We ran r²SCAN+rVV10 on Tl4BaV2O8 (I41/a) and found that its volume is 18 Å³/atom.
We ran r²SCAN on La2Re2I (P63/mmc) and found that its plasma energy in r2SCAN is 2.55 eV, its resistivity at 300 K of a square wire 8 nm wide in r2SCAN is 73.4 μΩ cm, its phonon-limited resistivity at 77 K by Ziman's formula in r2SCAN is 16.34 μΩ cm, its rise of the phonon-limited resistivity with temperature at 300 K in r2SCAN is 0.35 % per K, its Drude lifetime of the electrons at 300 K in r2SCAN is 8.8 fs and its ratio of the highest to the lowest resistivity by direction is 13.82.
When Li2Hg2Zn (P4/m) is calculated with r²SCAN, the energy of formation is -0.2 eV/atom.
We ran r²SCAN+rVV10 on RbTl2BS3 (P21/m) and found that its net moment is 0.0 μB/atom.